Calculated properties

CCSD(T)//ωB97X-D3(BJ) predicts that the removal of NSi2H6 from gaseous GaCl2(NSi2H6) to leave GaCl2 (remark: not checked against measurements) has a bond dissociation energy at 0 K of 4.11 eV.
PBEsol + Boltzmann transport with a constant mean free path gives Ba2BiSb2 in Immm (r2SCAN structure, axes a < b < c) (remark: the same calculation in r2SCAN missed its lab check; without dispersion, so weakly bound layers or chains may lie too far apart; a component's sign depends on the scattering that is assumed; so anisotropic that a polycrystal's value can lie far from the mean) an ordinary weak-field Hall coefficient at 295 K (negative if electron-like) (field along a) of 1.30 ×10⁻¹⁰ m³/C, an ordinary weak-field Hall coefficient at 295 K (negative if electron-like) (field along b) of 23.1 ×10⁻¹⁰ m³/C, an ordinary weak-field Hall coefficient at 295 K (negative if electron-like) (field along c) of 8.46 ×10⁻¹⁰ m³/C and an ordinary weak-field Hall coefficient at 295 K (negative if electron-like) (averaged over directions) of 10.9 ×10⁻¹⁰ m³/C.
r2SCAN-D4//PBE0-D3(BJ) predicts that the gas-phase reaction TiCp(NMe2)3 + H2 → TiCpH(NMe2)2 + HNMe2 (remark: not checked against measurements) has an activation enthalpy at 298 K (one step, from separated reactants) of 110.9 kJ/mol.
HSE gives Fe on Si's site in α-quartz SiO2 in P3221 (in its lowest form at each charge) (remark: not checked against measurements) a relaxation volume (charge -1, Fermi level at the valence band top) of 14.3 Å³ and a relaxation volume (charge -1, Fermi level at the conduction band bottom) of -2.5 Å³.
HSE predicts that interstitial fluorine (F_{i}) in t-zirconium dioxide (remark: a lower state may be missing; a further charge may be stable; this method missed its lab check) has a highest stable charge of 3 e and a lowest stable charge of -1 e.
optB88-vdW//rev-vdW-DF2 gives the reaction PtCl2(CO)2* + Si* → PtCl(CO)2* + SiCl* on Si-terminated PtSi(011) (axes b < a < c) (remark: the same calculation in rev-vdW-DF2 missed its lab check; a pose with a barely broken bond is lower; the saddle has no imaginary mode on a rigid slab) an activation barrier from the separately adsorbed reactants of 0.03 eV.
r²SCAN predicts that substitutional chromium on the zirconium site (Cr_{Zr}) in ordered Hf0.5Zr0.5O2 in P21 (an ordered alloy) has a unpaired electrons (charge +2) of 0.0, a unpaired electrons (charge +1) of 1, a unpaired electrons (charge 0) of 2, a unpaired electrons (charge -1) of 3, a unpaired electrons (charge -2) of 4 and a unpaired electrons (charge -4) of 4.
B2GP-PLYP-D3(BJ)//ωB97X-D3(BJ) gives the gas-phase dissociative electron attachment e⁻ + CuCl(py) → Cu(py) + Cl⁻ (py: pyridine) (remark: not checked against measurements) a thermochemical threshold energy at 0 K of 1.55 eV.
PBE0-D3(BJ)//ωB97X-D3(BJ) predicts that the gas-phase dissociation MoO2(Me-amd)2 → MoO(Me-amd)2 + O (Me-amd: N,N'-dimethylacetamidinato) (remark: not checked against measurements) has a bond dissociation energy at 0 K of 4.92 eV.
BEEF-vdW on rescaled rev-vdW-DF2 geometries gives Ge-doped stepped Ru(10-15) (one dopant atom on the Ru site 2.3 Å below the surface) (remark: the same calculation in rev-vdW-DF2 missed its lab check on pure metals) a substitution energy (Ge taken from solid Ge, Ru returned to solid Ru) of -0.14 eV and a segregation energy (from the like site 3.9 Å deep, negative if this site is favored) of -0.32 eV.
HSE06-D3(BJ)//r2SCAN+rVV10 predicts that the reaction N-H* + AlEt3 → N-AlEt2* + C2H6 (first ligand exchange) on β-Si3N4(0001) bearing 6.0 NH2 groups and 6.0 NH groups per nm² (1.50 nm² cell) (remark: r2SCAN+rVV10 missed its lab check on barriers) has an activation barrier (from the adsorbed state) of 1.20 eV, a transition-state energy (relative to the separated reactants) of -0.52 eV and a reverse barrier (from the adsorbed products) of 1.26 eV.
r2SCAN+rVV10 gives wurtzite-structure AlN containing 12.5 at.% beryllium and 12.5 at.% zirconium relative to total cations (stress-free, one quasi-random Al36Be6Zr6N48 cell, single domain) (remark: linear only in small strains) a clamped-ion elastic constant C33 of 430 GPa.
rev-vdW-DF2//r2SCAN+rVV10 gives tBuNH2 adsorbed on fluorinated monoclinic HfO2(-111), with 18.3 F per nm² (coverage 0.76 per nm², intact) (remark: not checked against measurements; the surface is metastable, as it has a lower form; a bond of the surface opens) an adsorption energy (negative if bound) of -1.26 eV.
r²SCAN predicts that a Zn atom (bonded to 4 O at 1.96 to 2.08 Å) in amorphous InGaZnO4 with a low mass density of 5.24 g cm⁻³ (defect-free, quenched sample 2) (remark: such values missed their lab check; a learned potential made the glass) has a quadrupole coupling C_Q of ⁶⁷Zn of 25.7 MHz and a field-gradient asymmetry η of 0.13.
LAK on r2SCAN geometries predicts that a Zn atom (bonded to 5 O; 3.02 Å from the defect) at interstitial H (charge +1; as a hydroxyl; nearest metals In at 2.5 Å, In at 2.7 Å, In at 2.7 Å, Zn at 2.8 Å and Zn at 3.0 Å) in amorphous In-Ga-Zn-O (In:Ga:Zn = 5:1:6) (remark: such values missed their lab check; a learned potential made the glass) has a quadrupole coupling C_Q of ⁶⁷Zn of -22.2 MHz.
ωB97M-V/SMD//B3LYP-D4 gives H3O⁺-assisted cleavage of the Ge–Si bond by HF in water for the Ge(SiH3)(OH)2-SiH3 cluster model of SiGe (3 further explicit waters, etchant at 1 mol/L, its parts already together, associative path) (remark: this method missed its lab check) a Gibbs energy of the reactant complex relative to the separated reactants (25 °C) of 9.2 kJ/mol, a Gibbs energy of the first transition state relative to the separated reactants (Ge-F forms and H transfer, 25 °C) of 11.6 kJ/mol, a Gibbs energy of the first intermediate relative to the separated reactants (adduct, 25 °C) of -2.9 kJ/mol, a Gibbs energy of the second intermediate relative to the separated reactants (with the bond broken and a new group on the center, 25 °C) of 159.0 kJ/mol and a Gibbs energy of the product complex relative to the separated reactants (25 °C) of -31.1 kJ/mol.
harmonic transition-state theory on r2SCAN+rVV10//rev-vdW-DF2 gives *NH2 → *NH + *H on Mo3Si(110) (Si-terminated) (remark: the same calculation in rev-vdW-DF2 missed its lab check on barriers) a log10 of the forward rate constant in s⁻¹ (200 °C) of -2.2, a log10 of the forward rate constant in s⁻¹ (300 °C) of 0.5, a log10 of the forward rate constant in s⁻¹ (400 °C) of 2.4 and a log10 of the backward rate constant in s⁻¹ (300 °C, per site at unit coverages) of 3.8.
ωB97M-V/C-PCM//B3LYP-D4 gives the aqueous cleavage of the Si-H bond of Si(SiH3)3-H (a cluster model of silicon) by HF with HCl (3 further explicit waters, etchant at 1 mol/L, its parts already together, direct path with no adduct) (remark: this method missed its lab check) a Gibbs energy of the reactant complex relative to the separated reactants (25 °C) of 36.5 kJ/mol, a Gibbs energy of the transition state relative to the separated reactants (Si-F forms, Si-H breaks and 2 H transfers, 25 °C) of 107.8 kJ/mol and a Gibbs energy of the product complex relative to the separated reactants (25 °C) of -37.0 kJ/mol.
r²SCAN gives the (43-74) twin boundary in TaN of WC structure type (remark: not checked against measurements) a work of cleaving the perfect crystal on the boundary's planes of 7.15 J/m².
transition-state theory on r2SCAN+rVV10 predicts that a lone Mo adatom on stepped Au(111) at the B step (triangular microfacet) (remark: this method missed its lab check on barriers; the adatom is metastable, as it's lower once it enters or rearranges the surface; only a scale, as the barrier is under 3 kT) has a rate per path of hopping on the terrace (25 °C) of 6.4e+10 s⁻¹, a rate per path of hopping on the terrace (100 °C) of 1.2e+11 s⁻¹, a rate per path of hopping on the terrace (250 °C) of 2.3e+11 s⁻¹ and a rate per path of hopping on the terrace (400 °C) of 3.3e+11 s⁻¹.
LDA on r2SCAN+rVV10 geometries gives a short-circuited TiN(111)/ZrO2(001)/TiN(111) capacitor with a polar Pca2_1 film and Ti-terminated electrodes (6 cation planes thick, rock-salt TiN strained to fit the film, abrupt single-domain model, polarization counted from cubic fluorite) (remark: not checked against measurements; the film is so thin that its interfaces distort its middle; a band edge may be pinned at the Fermi level) an out-of-plane electric field in the film (negative if it opposes the polarization) of -1.8 MV/cm.
r2SCAN+SOC gives yttrium hexaboride (YB6) in Pm-3m (r2SCAN structure) a mean Fermi velocity of 10.8 ×10⁵ m/s.
GGA-PBEsol gives polar orthorhombic (Pca21) ZrO2 with Ga on 6.25% of the cation sites and compensating vacancies on 1.56% of the O sites ((111) film at +1% biaxial strain, one quasi-random Zr30Ga2O63 cell, single domain, axis 1 the long one and 3 along the polarization as counted from fluorite) (remark: not checked against measurements) an elastic constant C44 of 66 GPa, an elastic constant C55 of 55 GPa and an elastic constant C66 of 92 GPa.
HSE06-D3//r2SCAN+rVV10 predicts that NH3/α-MoO3(010) (clean surface) (coverage 0.77 per nm², intact) has an adsorption energy (negative if bound) of -0.31 eV.
ωB97M-V with measured sublimation enthalpies and rev-vdW-DF2's formation energy of the solid predicts that the overall reaction Mo(CO)6(g) + 2 SiH4(g) = MoSi2(s) + 6 CO(g) + 4 H2(g) (remark: this method missed its lab check) has a reaction enthalpy at 298 K of 0.44 eV.
ωB97M-V/SMD//B3LYP-D4 predicts that the third transition state in the aqueous cleavage of the Si-O bond of Si(OSiH3)(OH)F-OSiH3 (a cluster model of SiO2) by water (helped by H3PO4) (3 further explicit waters, etchant at 1 mol/L, associative path; at this point: H transfer) has a Si-O Wiberg bond order (bond to the leaving group) of 0.43, an intrinsic atomic orbital charge on the central Si of 1.92 e and an intrinsic atomic orbital charge on the leaving O of -0.91 e.
ωB97M-V//ωB97X-D3(BJ) gives the gas-phase dissociative ionization e⁻ + NbO(NH2) → NbO⁺ + NH2 + 2 e⁻ (remark: not checked against measurements) a thermochemical threshold energy at 0 K of 10.64 eV.
r²SCAN predicts that an In atom (bonded to 6 O; 3.40 Å from the defect) at interstitial H (charge -1; as a hydroxyl; nearest metals In at 2.2 Å, In at 2.4 Å, In at 2.5 Å, In at 3.0 Å and In at 3.4 Å) in amorphous In2O3 (remark: not checked against measurements; a learned potential made the glass; it may ionize in a larger cell; metals trap two of the electrons, and in HSE06 such forms are almost never as stable as charge +1; without the cell's charged background, about 0.2 eV higher per unit of positive charge; with the core hole its sign may differ) has an initial-state In 1s binding-energy shift (relative to its element's mean in the defect-free film) of 0.18 eV and an initial-state In 1s binding-energy shift (relative to the same atom without the defect) of 0.02 eV.
HSE06 (partly with r2SCAN force constants) + T-matrix and Boltzmann transport predicts that Hf on Ga's site in zinc-blende GaP in F-43m (charge +1, no free-carrier scattering, 1e20 defects/cm³) (remark: the same calculation in r2SCAN missed its lab check on dopants that give free carriers; the defect's scattering is probably a little low; from a small supercell, whose images affect the defect strongly) has a lattice thermal conductivity at 300 K (with only the defect's force-constant change) of 48.2 W/(m K).
r²SCAN gives SnNb3S6 in P63/mcm (r2SCAN structure) a ballistic conductance per area (across the (0001) plane) of 0.0476 ×10¹⁵ S/m², a ballistic conductance per area (across the (10-10) plane) of 0.250 ×10¹⁵ S/m², a ballistic conductance per area (across the (11-20) plane) of 0.250 ×10¹⁵ S/m² and a ballistic conductance per area (across the (10-11) plane) of 0.237 ×10¹⁵ S/m².
ωB97M-V//PBE0-D3(BJ) in PySCF gives the gas-phase reaction InH(NMe2)2 → In(NMe2)2 + H (remark: not checked against measurements) a bond dissociation enthalpy at 298 K of 299.3 kJ/mol.
r2SCAN-D4//PBE0-D3(BJ) gives the gas-phase reaction LaI3 → LaI2 + I (remark: not checked against measurements) a bond dissociation enthalpy at 298 K of 372.5 kJ/mol.